Calculated properties

We ran scalar-relativistic LDA on a free pair of neutral scandium and tungsten atoms (lowest electronic state found, head-on collision, by centre-of-mass energy) (remark: not checked against measurements) and found that its distance of closest approach (at 300 eV) is 0.836 Å, its distance of closest approach (at 1000 eV) is 0.615 Å and its distance of closest approach (at 3000 eV) is 0.4396 Å.

We ran scalar-relativistic LDA on a free pair of neutral beryllium and magnesium atoms (lowest electronic state found, head-on collision, by centre-of-mass energy) (remark: not checked against measurements) and found that its distance of closest approach (at 1000 eV) is 0.219 Å and its distance of closest approach (at 3000 eV) is 0.1169 Å.

When a free pair of neutral sodium and platinum atoms (lowest electronic state found, head-on collision, by centre-of-mass energy) is calculated with scalar-relativistic r²SCAN (remark: not checked against measurements), the distance of closest approach (at 300 eV) is 0.764 Å, the distance of closest approach (at 1000 eV) is 0.539 Å and the distance of closest approach (at 3000 eV) is 0.371 Å.

When a free pair of neutral hafnium and gold atoms (lowest electronic state found, head-on collision, by centre-of-mass energy) is calculated with scalar-relativistic PBE0 (remark: not checked against measurements; lacks spin-orbit coupling, which matters here), the distance of closest approach (at 1 eV) is 1.958 Å, the distance of closest approach (at 3 eV) is 1.875 Å, the distance of closest approach (at 10 eV) is 1.705 Å, the distance of closest approach (at 30 eV) is 1.491 Å and the distance of closest approach (at 100 eV) is 1.230 Å.

We ran scalar-relativistic MP2 on a free pair of neutral ruthenium and antimony atoms (lowest electronic state found, head-on collision, by centre-of-mass energy) (remark: not checked against measurements) and found that its distance of closest approach (at 1 eV) is 1.883 Å, its distance of closest approach (at 3 eV) is 1.816 Å, its distance of closest approach (at 10 eV) is 1.678 Å, its distance of closest approach (at 30 eV) is 1.477 Å and its distance of closest approach (at 100 eV) is 1.217 Å.

We ran scalar-relativistic Hartree-Fock on an isolated pair of neutral Sb and Au atoms (lowest electronic state found, head-on collision, by centre-of-mass energy) (remark: not checked against measurements) and found that its distance of closest approach (at 1 eV) is 2.144 Å, its distance of closest approach (at 3 eV) is 2.009 Å, its distance of closest approach (at 10 eV) is 1.793 Å, its distance of closest approach (at 30 eV) is 1.558 Å, its distance of closest approach (at 100 eV) is 1.284 Å and its distance of closest approach (at 300 eV) is 1.027 Å.

We ran scalar-relativistic PBE0 on an isolated pair of neutral Be and Tl atoms (lowest electronic state found, head-on collision, by centre-of-mass energy) (remark: not checked against measurements) and found that its distance of closest approach (at 1000 eV) is 0.4034 Å and its distance of closest approach (at 3000 eV) is 0.2578 Å.

When an isolated pair of neutral N and Re atoms (lowest electronic state found, head-on collision, by centre-of-mass energy) is calculated with scalar-relativistic MP2 (remark: not checked against measurements; lacks spin-orbit coupling, which matters here), the distance of closest approach (at 1 eV) is 1.294 Å, the distance of closest approach (at 3 eV) is 1.262 Å, the distance of closest approach (at 10 eV) is 1.179 Å, the distance of closest approach (at 30 eV) is 1.043 Å and the distance of closest approach (at 100 eV) is 0.849 Å.

When a free pair of neutral oxygen and silver atoms (lowest electronic state found, head-on collision, by centre-of-mass energy) is calculated with scalar-relativistic MP2 (remark: not checked against measurements), the distance of closest approach (at 1 eV) is 1.537 Å, the distance of closest approach (at 3 eV) is 1.450 Å, the distance of closest approach (at 10 eV) is 1.288 Å, the distance of closest approach (at 30 eV) is 1.099 Å, the distance of closest approach (at 100 eV) is 0.861 Å and the distance of closest approach (at 300 eV) is 0.655 Å.

We ran scalar-relativistic ωB97M-V on a free pair of neutral selenium and silver atoms (lowest electronic state found, head-on collision, by centre-of-mass energy) (remark: not checked against measurements) and found that its distance of closest approach (at 1000 eV) is 0.647 Å and its distance of closest approach (at 3000 eV) is 0.4634 Å.

When a free pair of neutral krypton and lutetium atoms (lowest electronic state found, head-on collision, by centre-of-mass energy) is calculated with scalar-relativistic ωB97M-V (remark: not checked against measurements), the distance of closest approach (at 1 eV) is 2.532 Å, the distance of closest approach (at 3 eV) is 2.187 Å, the distance of closest approach (at 10 eV) is 1.828 Å, the distance of closest approach (at 30 eV) is 1.513 Å, the distance of closest approach (at 100 eV) is 1.188 Å and the distance of closest approach (at 300 eV) is 0.924 Å.

We ran scalar-relativistic MP2 on an isolated pair of neutral Ni and Pd atoms (lowest electronic state found, head-on collision, by centre-of-mass energy) (remark: not checked against measurements) and found that its distance of closest approach (at 1000 eV) is 0.607 Å and its distance of closest approach (at 3000 eV) is 0.4356 Å.

When an isolated pair of neutral Hf and Pb atoms (lowest electronic state found, head-on collision, by centre-of-mass energy) is calculated with scalar-relativistic CCSD(T) (remark: not checked against measurements), the distance of closest approach (at 300 eV) is 1.026 Å.

We ran scalar-relativistic CCSD(T) on a free pair of neutral aluminum and indium atoms (lowest electronic state found, head-on collision, by centre-of-mass energy) (remark: not checked against measurements) and found that its distance of closest approach (at 1000 eV) is 0.532 Å and its distance of closest approach (at 3000 eV) is 0.3601 Å.

When an isolated pair of neutral Rh and Ba atoms (lowest electronic state found, head-on collision, by centre-of-mass energy) is calculated with scalar-relativistic Hartree-Fock (remark: not checked against measurements), the distance of closest approach (at 3 eV) is 1.934 Å, the distance of closest approach (at 10 eV) is 1.695 Å, the distance of closest approach (at 30 eV) is 1.473 Å, the distance of closest approach (at 100 eV) is 1.217 Å, the distance of closest approach (at 300 eV) is 0.983 Å and the distance of closest approach (at 1000 eV) is 0.723 Å.

We ran scalar-relativistic LDA on a free pair of neutral neon and xenon atoms (lowest electronic state found, head-on collision, by centre-of-mass energy) (remark: the same calculation in r2SCAN missed its lab check on noble gases' repulsion below 80 eV) and found that its distance of closest approach (at 1 eV) is 2.277 Å, its distance of closest approach (at 3 eV) is 1.985 Å, its distance of closest approach (at 10 eV) is 1.623 Å, its distance of closest approach (at 30 eV) is 1.283 Å, its distance of closest approach (at 100 eV) is 0.985 Å and its distance of closest approach (at 300 eV) is 0.750 Å.